When cubic TaLaMgBaO$_{6}$ [F-43m] is calculated with LDA, the volume is 12.5 Å³ per atom.
When cubic Hf$_{2}$PbBaO$_{6}$ [Fm-3m] is calculated with HSE06, the density is 9.239 g/cm³, the mean distance to the nearest neighbour is 2.249 Å, the lattice constant a is 8.307 Å and the mean distance from the Pb site to its 12 nearest neighbours is 2.937 Å.
We ran r²SCAN on tetragonal Tl$_{2}$CaPo$_{4}$ [I4/mmm] and found that its volume is 36.9 Å³ per atom.
We ran r²SCAN on trigonal PtAgTlF$_{6}$ [P312] and found that its elastic constant C13 is 21.06 GPa, its elastic constant C33 is 19.12 GPa, its elastic constant C44 is 11.71 GPa, its Poisson's ratio (Hill average) is 0.412, its longitudinal speed of sound in a polycrystal is 2.278 km/s and its transverse speed of sound in a polycrystal is 0.881 km/s.
When trigonal Bi$_{2}$SrO$_{6}$ [P-31m] (+1% strain applied along the [11-20] axis) is calculated with evGW0@PBEsol, the calculated smallest direct gap is 2.986 eV and the median energy of the optical transitions is 8.863 eV.
We ran AM05 on tetragonal Cu$_{2}$Hf$_{2}$GeSiAs$_{2}$ [P-4m2] and found that its density of states within about 0.2 eV of the Fermi level is 0.163 states/eV per atom.
When Au2Ag2SnBi [Cmcm] is calculated with PET-OMat-S (machine-learned potential), the shear modulus (Hill average) is 16.90 GPa, the Young's modulus (Hill average) is 47.27 GPa, the Poisson's ratio (Hill average) is 0.398, the longitudinal speed of sound in a polycrystal is 2.909 km/s, the transverse speed of sound in a polycrystal is 1.196 km/s and the elastic Debye temperature is 143.9 K.
We ran HSE06 on tetragonal InNiAu$_{2}$ [I4/mmm] and found that its elastic constant C13 is 134.1 GPa, its elastic constant C33 is 150.3 GPa, its elastic constant C44 is 39.19 GPa, its Poisson's ratio (Hill average) is 0.426, its longitudinal speed of sound in a polycrystal is 3.425 km/s and its transverse speed of sound in a polycrystal is 1.232 km/s.